Calculations on Ti₂CaSrO₆ [I4̄2m] ([100], [001] shear strain component = +4.5%) with GGA-PBEsol (remark: doubtful) yield a shortest distance from Ca to its first shell of neighbours of 2.427 Å.